DFT results

Formula & Symmetry & Case & Functional & Remark & Formation energy [eV] \\
\hline
MgMnVP$_{2}$O$_{8}$F$_{2}$ & P$\bar{1}$ & neutral O vacancy defect (site 3 of 4), 30-atom cell, from the pure elements & PBEsol & - & 4.43 \\
CaLa$_{4}$Se$_{5}$ & I4/m & neutral native Ca interstitial, 30-atom cell, from the pure elements & PBEsol & - & 3.71 \\
Hf$_{4}$InC$_{2}$As & P$\bar{6}$m2 & neutral native In interstitial, 32-atom cell, from the pure elements & PBEsol & - & 2.34 \\
RuPt$_{2}$ & I4/mmm & neutral Ru vacancy defect, 27-atom cell, Ru-rich & r2SCAN & - & 0.56 \\
Mg12In3Bi & P4/mmm & neutral Bi-on-Mg antisite (site 5 of 5), 32-atom cell, from the pure elements & PBEsol & - & 0.10 \\
La$_{3}$ZnO & Imma & neutral C interstitial defect, 30-atom cell, from the pure elements & HSE06 & doubtful: it includes the strain energy of another functional's geometry & 0.23 \\
Cs$_{2}$SrCdAs$_{2}$ & P$\bar{4}$m2 & neutral As antisite on the Cd site, 48-atom cell, from the pure elements & PET-OMat-S (machine-learned potential) & - & 1.07 \\
Ca2BiI & R-3m & neutral I vacancy, 28-atom cell, from the pure elements & PBEsol & - & 3.68 \\
BiInSb6Te12 & P1 & neutral Sb vacancy (site 1 of 6), 40-atom cell, from the pure elements & HSE06+D3(BJ) & doubtful: it includes the strain energy of another functional's geometry & 2.52 \\
MgIr$_{2}$In & P4/mmm & neutral H interstitial defect, 32-atom cell, from the pure elements & r2SCAN & - & -0.15 \\
MgZnSe$_{2}$ & Cm & neutral Se vacancy defect (next to 4 Zn), under +0.8% of biaxial strain in the (10-10) plane ({211} on the underlying cubic axes), 32-atom cell, from the pure elements & LAK & doubtful: it includes the strain energy of another functional's geometry & 3.82 \\
BaFe2F8 & C2 & neutral Fe vacancy, 33-atom cell, from the pure elements & r2SCAN & doubtful: the cell isn't fully relaxed & 10.04 \\
Ir$_{7}$Pt & Fm$\bar{3}$m & neutral Ir vacancy defect (next to 12 Ir), 32-atom cell, Ir-rich & PBEsol & - & 2.13 \\
Y$_{2}$Co$_{2}$Ga & P4/mbm & neutral Ga vacancy defect, 30-atom cell, from the pure elements & SevenNet-l3i5 (machine-learned potential) & - & 1.80 \\
HfZr$_{2}$Ti$_{3}$N$_{6}$ & P2/m & neutral Ti vacancy defect (site 1 of 2), 24-atom cell, from the pure elements & r2SCAN & - & 2.17 \\
TiTe & I4$_{1}$md & neutral native Te interstitial, 36-atom cell, Te-rich & PET-OMAD-S+D3(BJ) (machine-learned potential) & - & 6.00 \\